Q: What does RPBE//r2SCAN+rVV10 give for the etch step *In + *OH + HF(g) + H2O(g) → *In-F + H2O(g) + H2O(g) (HF turning OH into H2O, with H2O as the proton's relay) on cubic bixbyite In$_2$O$_3$(111) with a hydroxylated surface of 3.4 bridging OH/nm² (cell area 1.78 nm²) (remark: not checked against measurements; a higher saddle may lie on the way; includes a rearrangement after desorption; no saddle was found; the barrier from the intact adsorbed state is unknown)?
A: The ΔE$_{overall}$ (maximum of later-state minus earlier-state energy, incl. desorption) is 0.70 eV.

Q: What does rev-vdW-DF2//r2SCAN+rVV10 give for the etch step *RuI + *I → RuI2(g) (the Ru is an adatom, and takes I from the terrace) on Ru(0001) with 1.0 I per nm² on its terrace (1.01 nm² cell) (remark: not checked against measurements; its electronic state is in doubt; the initial surface has a lower form; the open-shell product is less sure)?
A: The max_(i<j) (E$_j$ − E$_i$) along the reaction path, including desorption is 6.27 eV.